Calculated properties

When PbClI [Pnma, #62] is calculated with r2SCAN+rVV10 (remark: doubtful), the electron effective mass m* is 0.40 m_0.

Experiment gives CdTe (F-43m) a band gap of 1.4 eV (p-type electrode). We ran vdW-DF3-opt1 on CdTe (cadmium telluride) [R3m, #160] and found that its calculated smallest valence-to-conduction band gap at the same k-point is 0.580 eV.

When high-pressure δ-vanadium pentoxide is calculated with r2SCAN meta-GGA, the mean distance d_avg of the 6 nearest atoms from the V site is 1.907 angstrom.

We ran DFT (PBEsol) on MgLaCu2Sb2 [P-3m1, #164] and found that its ΔHf is -0.51 eV/atom.